Crystal  Space group  Functional  Result
CsGaH₄ (cesium gallium hydride)  P2₁3  DFT (r2SCAN)  average volume per atom 19.6 A^3/atom
Rb₂HgTe₂ (rubidium mercury telluride)  Cmc2₁  DFT (r2SCAN)  ε_∞ 6.34
intermetallic CaLuPd₂  Fm3̄m  DFT (r2SCAN)  average volume per atom 20.5 A^3/atom
tetragonal CsN₃  -  hybrid DFT (HSE06)  calculated band gap 5.49 eV